gaseous GeClI3, name: chlorotriiodogermane / G0W0@ωB97X-D3(BJ)//ωB97X-D3(BJ) / binding energy of occupied level 1 (counted from the highest, with levels of like energy grouped) 10.0 eV / binding energy of occupied level 2 (counted from the highest, with levels of like energy grouped) 10.6 eV / binding energy of occupied level 3 (counted from the highest, with levels of like energy grouped) 11.7 eV / binding energy of occupied level 4 (counted from the highest, with levels of like energy grouped) 13.1 eV / binding energy of occupied level 5 (counted from the highest, with levels of like energy grouped) 13.6 eV / binding energy of occupied level 6 (counted from the highest, with levels of like energy grouped) 17.2 eV
gaseous W(OMe), name: methoxotungsten / G0W0@ωB97X-D3(BJ)//ωB97X-D3(BJ) (remark: not checked against measurements; a ground state's spin is unsure) / binding energy of occupied level 1 (counted from the highest, with levels of like energy grouped) 6.6 eV / binding energy of occupied level 2 (counted from the highest, with levels of like energy grouped) 7.9 eV / binding energy of occupied level 3 (counted from the highest, with levels of like energy grouped) 8.1 eV / binding energy of occupied level 4 (counted from the highest, with levels of like energy grouped) 8.1 eV / binding energy of occupied level 5 (counted from the highest, with levels of like energy grouped) 12.0 eV / binding energy of occupied level 6 (counted from the highest, with levels of like energy grouped) 12.4 eV